## adsorbed AsH3 on clean TiN(100), non-dissociative adsorption, θ = 0.86 nm⁻²
r²SCAN+rVV10 results
remark: the program warned about an electronic state
closest bonding distance of adsorbate As to surface Ti: 2.76 Å
largest change in As-H bond length on adsorption: -0.003 Å